DFT results

Crystal, Space group, Method, Result
CsAgSnF6, P312, r2SCAN, first-neighbor distance r(Sn–F) 1.98 angstrom; first-neighbor distance r(Ag–F) 2.47 angstrom; first-neighbor distance r(Cs–F) 3.01 angstrom
rhombohedral K3 Na1 Np3 Se8, R-3m, r2SCAN+rVV10, first-neighbor distance r(Np–Se) 2.81 angstrom; first-neighbor distance r(Na–Se) 2.99 angstrom; first-neighbor distance r(K–Se) 3.24 angstrom
triclinic As2 Cs1 Se4, P-1, r2SCAN+rVV10, first-neighbor distance r(As–Se) 2.38 angstrom; first-neighbor distance r(Se–Se) 2.40 angstrom; first-neighbor distance r(Cs–Se) 3.54 angstrom
(CH3NH3)2NaRuBr6, C2/m, r2SCAN+rVV10, net spin moment 0.04 μB/atom
Ni5Pt7, Pm, r2SCAN, net spin moment 0.56 μB/atom
rock-salt NpSb, -, r2SCAN+rVV10, mean Bader atomic volume of neptunium 24.2 Å^3; mean Bader atomic volume of antimony 38.7 Å^3
orthorhombic Pd3 Sn1 Sr3, Cmcm, r2SCAN, Re εr at 633 nm wavelength -4.2; imaginary dielectric function ε2(633 nm) 10
monoclinic As2 Pd1 Sr2, C2/m, r2SCAN+rVV10, shear modulus μ 30.3 GPa; E-modulus 77.5 GPa; transverse contraction ratio 0.28; volumetric mass density 5.63 g/cm3; B 57.7 GPa; universal anisotropy 0.36
hexagonal Al1 C2 S1 Ti4, P-6m2, r2SCAN, calculated band gap 0.00 eV
monoclinic Li1 Mg2 Sc1 Se4, P2/m, r2SCAN, DOS effective mass md* of the conduction band 1.1 m0; effective density of states in the conduction band at 300 K 3e+19 per cm³; E_CB2 − E_CB1 1.08 eV; effective mass of a hole (m*h) 0.79 m0; effective hole mass for density of states calculations 1.5 m0; effective DOS Nv (T = 300 K) 4.5e+19 per cm³
C24H14, P21/c, HSE06, calculated Eg (direct) 1.37 eV; calculated band gap including spin-orbit coupling 1.29 eV
monoclinic ordered CsNa0.5Li1.5Sb, Pm, r2SCAN+rVV10, first-neighbor distance r(Li–Sb) 2.77 angstrom; first-neighbor distance r(Li–Li) 2.85 angstrom; first-neighbor distance r(Na–Sb) 3.00 angstrom; first-neighbor distance r(Cs–Li) 3.56 angstrom